DFT results

Task: estimate the HSE06//r2SCAN+rVV10 result for silicon (110), monolayer hydrogen-terminated (one H per top Si atom), after 0.8 H per nm² are replaced by iodine (periodic surface cell, 1.25 nm² in area) (remark: r2SCAN+rVV10 missed its lab check on level shifts).
Answer: valence band edge of the top half of the slab, referenced to the vacuum level -5.23 eV and conduction band minimum of the slab's upper half relative to vacuum -3.59 eV

Task: estimate the HSE06//r2SCAN+rVV10 result for Cl-substituted H/4H-SiC(0001) (one H atop each outermost Si, 1.0 H per nm² replaced) (periodic surface cell, 0.98 nm² in area) (remark: on the hexagonally stacked one of this polytype's two terraces; r2SCAN+rVV10 missed its lab check on level shifts).
Answer: valence band edge of the top half of the slab, referenced to the vacuum level -6.93 eV and conduction band minimum of the slab's upper half relative to vacuum -3.27 eV

Q: What does HSE06//r2SCAN+rVV10 give for GaN(10$\bar{1}$0) carrying 6.1 × 10¹⁴ HCl cm⁻² on a termination of one NH$_{2}$ per top Ga and one H per top N (periodic surface cell, 0.99 nm² in area)?
A: The valence band edge of the top half of the slab, referenced to the vacuum level is -6.34 eV and the conduction band minimum of the slab's upper half relative to vacuum is -3.27 eV.